First-principles data

According to DFT-r2SCAN, Te at the Σ5 symmetric tilt grain boundary on the (310) plane with [001] tilt axis in fcc Cu (substituting for Cu 2.7 Å from the boundary plane, one solute atom per 0.81 nm²) (remark: this method missed its lab check) has a ΔE_seg (bulk Cu substitutional reference, negative = exothermic segregation) of -0.31 eV.